Simulation summary

Calculations on Pb4CdS2Se3 (space group R-3m, #166) with r2SCAN meta-GGA yield a formation energy from the elements of -0.68 eV atom⁻¹. Calculations on ordered LiIn0.5Al0.5Se0.75S1.25 (space group P1, #1) with GGA-PBEsol yield a formation energy from the elements of -1.05 eV atom⁻¹. With r²SCAN+D3(BJ)-ATM, we obtain for KV2S2O (space group P4/mmm, #123) a formation energy from the elements of -1.81 eV atom⁻¹. With PET-OMAD-S (machine-learned potential), we obtain for Cd4Ag4Bi3Sb (space group I4mm) a formation energy from the elements of 0.03 eV atom⁻¹. Calculations on PbAg2GeO4 (space group I222, #23) with vdW-DF-cx (remark: doubtful: it includes the strain energy of another functional's geometry) yield a formation energy from the elements of -0.95 eV atom⁻¹. With r2SCAN meta-GGA, we obtain for Mg2AgGaTe3Se (space group Cm, #8) a formation energy from the elements of -0.76 eV atom⁻¹. Calculations on Ti2Pt6B (space group Fm-3m) with GGA-PBEsol yield a formation energy from the elements of -0.59 eV atom⁻¹. Calculations on Hg3HfSe2Br6 (space group P21/c) with DFT-LDA (remark: doubtful: it includes the strain energy of another functional's geometry) yield a formation energy from the elements of -1.04 eV atom⁻¹.